First-principles data

Within LDA, orthorhombic Co$_{3}$PdFe intermetallic in Cmcm is found to have a density of states within about 0.4 eV of the Fermi energy of 1.199 states/eV per atom, a spin polarisation near the Fermi level of -30.34 % and a maximum spin magnetic moment on a single atom of 2.607 μB.

Within r2SCAN, the (101) surface of La4YGa5 in P4/mmm (14.4 Å film) is found to have a work function Φ of 3.30 eV.

Within PET-OMat-S (machine-learned potential), a neutral zinc antisite on the titanium site (Zn$_{Ti}$) (site 2 of 2) in orthorhombic Ti$_{3}$Pt$_{2}$PdZnIn$_{2}$ in Amm2 (27-atom supercell, referenced to the pure elements) (remark: doubtful: it relaxed to a cell whose proportions differ from the given one's by over 8%) is found to have a formation energy of 0.78 eV.

Within HISS, the (100) surface plane of monoclinic PtAg$_{2}$ intermetallic in P2/m (thickness t = 20.8 Å) (remark: doubtful: it includes the strain energy of another functional's geometry) is found to have an E$_{surf}$ of 1.01 J/m².

Within r2SCAN, La substituting for Y (13-fold site) in Y4Rh3Au in P4/mmm (1 in 16) is found to have a cell length a of 3.447 Å, a unit-cell edge length c of 14.10 Å, an average distance from the dopant site to its 13 nearest neighbors of 3.236 Å and a change in cell volume per atom of 0.998 %.

Within HSE06, neutral boron at an interstitial site (B$_{i}$) in cubic calcium indium oxide Ca$_{6}$InO$_{8}$ in Fm$\bar{3}$m (30 atoms per supercell) (remark: doubtful: the average over energy may be far from the value at the Fermi level itself, and can even change the other way) is found to have a density of states within about 0.4 eV of the Fermi energy of 0.084 states/eV per atom.

The (001) surface plane of orthorhombic Ti$_{3}$In intermetallic in Pmmn (thickness t = 10.5 Å) was studied in PBEsol, where its density of states within about 0.2 eV of the Fermi energy equals 1.131 states/eV per atom.

monoclinic vanadium chromium molybdenum germanide V$_{5}$Cr$_{6}$MoGe$_{4}$ in C2 was studied in r2SCAN, where its E$_{form}$ equals -0.18 eV/atom.

Within r2SCAN, a neutral Rb vacancy in Rb2Zn3S4 in Ibam (36-atom cell) is found to have a maximum atomic displacement in the host lattice of 0.355 Å.

Within PBEsol+SOC, a (111) surface slab of La$_{6}$CSb$_{2}$ (roughly 12 angstroms thick, using the ordered phase's crystallographic axes, outermost lanthanum atoms replaced by yttrium) is found to have a work function Φ of 3.49 eV.

Within PBEsol+DMFT, germanium substituting for aluminum (Ge$_{Al}$) (8-fold site) in tetragonal MnIr$_{2}$Al$_{3}$ intermetallic in P4/mmm (1 out of 12) is found to have a largest persistent d-electron local moment in the paramagnet of 2.540 μB and a largest unscreened (instantaneous) d-shell local moment of 2.929 μB.

Within r2SCAN, the (001) surface plane of monoclinic Mg$_{2}$IrZn$_{2}$ intermetallic in C2/c (thickness t = 6.6 Å) is found to have a mean nearest-neighbour distance of 2.567 Å, an extent of the slab's atomic coordinates along the surface normal of 5.212 Å and a minimum distance between any two atoms of 2.433 Å.

hexagonal CoV intermetallic in P6$_{3}$/mmc was studied in CHGNet 0.3.0 (machine-learned potential), where its volume per atom equals 12.0 Å3/atom.

Within HSE06, the (010) surface of In4GaP4Sb in Imm2 (4.2 Å film) is found to have a CBM depth below vacuum of 3.70 eV.

The (100) surface of BaTiNiAs2 in I-4m2 (6.0 Å film) was studied in r²SCAN+rVV10 (remark: doubtful: it includes the strain energy of another functional's geometry), where its E$_{surf}$ equals 1.39 J/m².

Silicon substituting for phosphorus (Si$_{P}$) in orthorhombic calcium silver phosphide CaAg$_{4}$P$_{2}$ in Cmmm (8.33% Si doping) was studied in r²SCAN+D3(BJ), where its density of states within about 0.4 eV of the Fermi energy equals 0.228 states/eV per atom.